Simulation summary

clean Ru(0001), surface Ru atom (bonded to 9 Ru, and to C of the adsorbate; 0.1 Å above the adsorbate-free surface's top heavy atom; one of 2 alike) beside intact adsorbed RuCpEt(CO)2, 0.99 nm⁻² coverage
functional: r2SCAN on r2SCAN+rVV10 geometries
remark: at best metastable, as a reacted form is lower
Bader charge on Ru in the ground state: 0.06 e
Ru Bader charge (core-hole state, incl. hole charge): -0.24 e